r2SCAN on HSE06 geometries gives a pair made of a vacancy on the O sublattice and a vacancy on the O sublattice (V(O)–V(O)) in HfO4Si (I41/amd) (charge +1, spin 1/2, about C2v symmetry, nucleus: Hf with 6 O at 2.09 to 2.21 Å, 2.93 Å from the atom with the most spin) (remark: hardly checked against measurements for such a metal; the orbital term is left out, and may be large; the isotropic part lacks core polarization) a ¹⁷⁷Hf Fermi contact hyperfine interaction of -37.9 MHz and a ¹⁷⁷Hf anisotropic hyperfine parameter b (A∥ = a + 2b) of 2.83 MHz.
HSE06 on r2SCAN geometries gives an O atom (bonded to 1 In and 3 Zn; 2.95 Å from the defect) at an O vacancy holding one H (charge +1; as H on metal; the missing O was bonded to 1 In and 3 Zn; nearest metals In at 1.9 Å, Zn at 2.0 Å, Zn at 2.0 Å, Zn at 2.3 Å and Zn at 3.4 Å) in amorphous In-Zn oxide (In:Zn = 1:3) (remark: such values missed their lab check; a learned potential made the glass; includes a lasting rearrangement of the glass) an electric quadrupole coupling constant C_Q of the O-17 nucleus of 2.77 MHz.
rev-vdW-DF2 predicts that the band of the O-H stretch of OH bonded to Hf (one mode per cell) at the reacting site after the step Hf-O-H* + HfCl4 → Hf-O-HfCl3* + HCl (earlier: HfCl4 binds at O-H and loses Cl as HCl, then H2O replaces the grafted group's Cl with OH, releasing HCl (three times)) on α-cristobalite SiO2(101) with 4.9 single silanols per nm² (1.6 nm² cell) (remark: such values missed their lab check in r2SCAN+rVV10; the product may have lower forms) has a harmonic normal-mode frequency of 3736 1/cm.
scalar-relativistic r2SCAN predicts that an isolated pair of neutral K and As atoms (lowest electronic state found) has an E(HOMO) at a distance of 0.2 Å of -4.27 eV, an E(HOMO) at a distance of 0.25 Å of -4.74 eV, an E(HOMO) at a distance of 0.3 Å of -5.40 eV, an E(HOMO) at a distance of 0.35 Å of -5.55 eV, an E(HOMO) at a distance of 0.4 Å of -4.75 eV and an E(HOMO) at a distance of 0.45 Å of -3.77 eV.